Computed values

amorphous (Ta2O5)0.429(HfO2)0.571 was studied in r²SCAN with HSE06's shift (remark: a learned potential made the glass), where its calculated Tauc gap equals 4.65 eV and its n(633 nm) equals 2.117.
Within r²SCAN with HSE06's shift, amorphous (HfO2)0.84(TiO2)0.16 (remark: a learned potential made the glass) is found to have a calculated Tauc gap of 4.34 eV and a n(633 nm) of 2.143.
Within r²SCAN with HSE06's shift, amorphous (SiO2)0.65(ZnO)0.35 (remark: a learned potential made the glass) is found to have a calculated Tauc gap of 4.45 eV and a n(633 nm) of 1.581.
amorphous (Al2O3)0.77(Nb2O5)0.23 was studied in r²SCAN with HSE06's shift (remark: a learned potential made the glass), where its calculated Tauc gap equals 4.43 eV and its n(633 nm) equals 1.845.